DFT results

Crystal & Space group & System & Method & Remark & Formation energy E_f [eV] \\
\hline
Cu2TlTe2 & I4/mmm & neutral Cu-on-Tl antisite, 25-atom cell, from the pure elements & PBEsol & - & 1.5 \\
Ta2NbSe2Te4 & Cm & neutral Nb-on-Te antisite (site 2 of 4), 27-atom cell, from the pure elements & PET-OMat-S (machine-learned potential) & doubtful: it includes the strain energy of another functional's geometry & 2.7 \\